Compound & Symmetry & System & Functional & Electron effective mass [electron masses] \\
\hline
Zn$_{2}$CdSeTe$_{2}$ & I$\bar{4}$m2 & - & TASK & 0.14 \\
Si$_{5}$CGe$_{4}$ & I$\bar{4}$ & - & GGA-PBEsol & 0.25 \\
Ca$_{2}$Cs$_{2}$H$_{2}$ClF$_{3}$ & Fmmm & - & HISS & 0.52 \\
ordered Cd$_{0.8}$Zn$_{0.2}$S$_{0.2}$Te$_{0.4}$Se$_{0.4}$ & C2 & - & GGA-PBEsol & 0.06 \\
SbVO4 & I41/a & - & GGA-PBEsol & 0.86 \\
Tl$_{5}$ScS$_{4}$ & C2/m & atomically thin sheet, 2 ML & HSE06 & 0.36 \\
MgSiPAs & Cc & - & HSE06 & 0.34 \\
HfSn2SiO8 & Immm & - & GGA-PBEsol & 0.30 \\
CdPSe$_{2}$S & C2/m & atomically thin sheet, 1L nanosheet & TM & 0.23 \\
Sr$_{4}$O$_{2}$TeSe & Amm2 & - & r2SCAN+D4 & 0.33 \\
ordered MoS$_{0.6}$Se$_{1.4}$ & Cm & atomically thin sheet, 1L nanosheet & r²SCAN & 0.49 \\
MgCdSSe & Pm & - & HSE12 & 0.20 \\